First-principles data

According to DFT (r2SCAN), Cu on Si's site at the Si core of the basal 90° Shockley partial in carborundum in P63mc, No. 186 (4H polytype, Burgers vector 1/3⟨1-100⟩, line along ⟨11-20⟩, glide plane (0001), core structure: glide set, with the single-period reconstruction, one defect per 12.3 Å of line) has a d_NN(Cu), bulk, q = -1 of 1.99 Å, a Löwdin charge of Cu in the bulk, charge state -1 of 1.12 e and a Hirshfeld moment on the Cu atom in the bulk crystal (q = -1) of 0.62 Bohr magnetons.